First-principles data

HSE06 ΔSCF on r2SCAN+rVV10 geometries gives a surface O atom (bonded to H and Al, and to Al of the adsorbate; 0.2 Å below the adsorbate-free surface's top heavy atom) beside reacted AlMe3 (split into C2H6Al (on O) and CH3 (on Al)) on a-Al2O3 with OH coverage of 7.2 nm⁻² (adsorbed at a surface density of 0.90 × 10¹⁴ per cm²) (remark: its lab check passed, but had no case like this; one small patch, and a learned potential made the glass; the surface is metastable, as it has a lower form; other products may be lower) an O 1s core-level binding energy (CLBE, from the surface's pre-adsorption vacuum level, aligned to one measured peak) of 537.89 eV and an O 1s CLS relative to the substrate component of 1.90 eV.